r²SCAN gives Sn2In2Ba3 (C2/m) a Sn 5s electron count per atom (filled states) of 1.6, an EF-referenced center of mass of the occupied Sn 5s partial DOS of -6.88 eV, a Sn 5p electron count per atom (filled states) of 3.5 and an EF-referenced center of mass of the occupied Sn 5p partial DOS of -1.51 eV.

r²SCAN gives BaAuSn4 (Cmcm) a Vzz(Ba) of 4.49 ×10²¹ V/m², a quadrupole asymmetry parameter for barium of 0.35, an absolute value of the nuclear quadrupole coupling constant of barium of 25.6 MHz and a position of the highest-frequency peak in the barium NQR spectrum of 13.1 MHz.

r2SCAN+rVV10 predicts that BeGdRbSe3 (Cmcm) has an electron band mass of 0.91 m₀.

r²SCAN predicts that NbSc6O12 (R-3) has a formation energy of -3.53 eV/atom.